Simulation summary

r2SCAN ΔSCF on HSE06 geometries predicts that an added Mg atom (bonded to 3 O at 1.95 to 2.08 Å and 1 As at 2.50 Å; at the interface) at a Ga dangling bond (backed by two As and one O) with Mg in place of the Ga (charge 0; at the interface) in a stack of Al2O3 on Ga-terminated GaAs(001) (remark: atoms' shifts narrowly missed their lab check; one small model of the interface; includes a wider rearrangement of the stack; atoms move off their sites; the defect has rebonded away from its first site) has a magnesium 2p core-electron binding energy (ref. GaAs VBM, single-line experimental calibration) of 49.65 eV.